{"compound": "a single Co adatom on Ru(0001) with Pd in a quarter of its top layer", "method": "r2SCAN+rVV10", "remark": "not checked against measurements; the added element's arrangement is assumed", "lowest hopping diffusion barrier [eV]": 0.494}
{"compound": "a Si dangling bond (backed by three Si) near the interface of Al2O3 on Si(001)", "system": "0.5 Å into the Si from interface 2, the lower (001) face of Si against Al2O3, total charge 0, reaction: among the atoms of Si-Cl + H2O, a step that breaks Si-Cl, Al-O and O-H and forms Si-O, Al-Cl and O-H", "method": "HISS", "remark": "one path at one site in one model; a more direct path may be much lower; more than one step, with one saddle converged; not checked against measurements", "activation energy of the forward reaction [eV]": 0.60}
{"compound": "α-cristobalite SiO2(101) with 4.9 single silanols per nm²", "system": "band of the bend of CH bonded to two C and Ru (mixed with the C-C stretch of CH bonded to two C and Ru; the 4th highest in wavenumber of 5 such; one mode per cell) at the reacting site before the step O-Ru(C5H5)* + H2O → O-Ru(OH)* + CpH (earlier: RuCp2 binds at O-H and loses Cp as CpH), 1.6 nm² cell", "method": "rev-vdW-DF2", "remark": "not checked against measurements", "surface-normal component of the infrared intensity per cell [km/mol]": 0.4}
{"compound": "wurtzite AlN co-doped with Mg (8.33% of cation sites) and Ti (8.33% of cation sites)", "system": "(0001) epitaxial film, biaxial strain of -2%, alloy modelled by one Al₄₀Mg₄Ti₄N₄₈ SQS, spatially uniform P reversal passing through hexagonal BN-like layers", "method": "r²SCAN", "remark": "the same calculation in r2SCAN+rVV10 missed its lab check; real films switch at far lower fields", "intrinsic E_c from the steepest slope of the path (forward) [MV/cm]": 39.2, "backward-switching intrinsic E_c, from the steepest gradient of the energy–polarization path [MV/cm]": 38.0}
{"compound": "the gas-phase protolysis Mo(N(CH3)2)4 + (CH3)3CNH2 → Mo((CH3)3CNH)(N(CH3)2)3 + HN(CH3)2", "method": "transition-state theory with Eckart tunneling on r2SCAN-D4//ωB97X-D3(BJ)", "remark": "the same calculation in ωB97M-V missed its lab check on rates; part of the path wasn't followed, so the barrier may be higher", "log₁₀ of the rate coefficient in cm³ molecule⁻¹ s⁻¹ at 100 °C in the high-pressure limit": -26.8, "log₁₀ of the rate coefficient in cm³ molecule⁻¹ s⁻¹ at 200 °C in the high-pressure limit": -24.5, "log₁₀ of the rate coefficient in cm³ molecule⁻¹ s⁻¹ at 300 °C in the high-pressure limit": -22.9, "log₁₀ of the rate coefficient in cm³ molecule⁻¹ s⁻¹ at 400 °C in the high-pressure limit": -21.8}
{"compound": "the gas-phase dissociation GaCl2(NEtMe) → GaCl(NEtMe) + Cl", "method": "CCSD(T)//ωB97X-D3(BJ)", "remark": "not checked against measurements", "dissociation energy at 0 K [eV]": 4.38}
{"compound": "Re_4 on single-layer MoS₂", "system": "non-reacted adsorption configuration", "method": "GGA-PBEsol", "remark": "the same calculation in r2SCAN+rVV10 missed its lab check; rests on an intact structure that is metastable against reacting with the surface", "heaped or upright minus flat-lying energy difference [eV]": -1.67}
{"compound": "cubic rhodium", "space_group": "Fm-3m", "system": "atomic F_ads on the (111) face, unreconstructed (332) vicinal face with 12.3 Å terraces, close-packed B ledges (triangular microfacets) decorated with one fluorine atom per 8.0 Å, each attached to 2 Rh of the ledge's top edge", "method": "r2SCAN+rVV10 on rescaled PBEsol geometries", "remark": "not checked against measurements; run without spin, though the metal is nearly magnetic", "ΔE vs. lowest-energy terrace site [eV]": -0.31}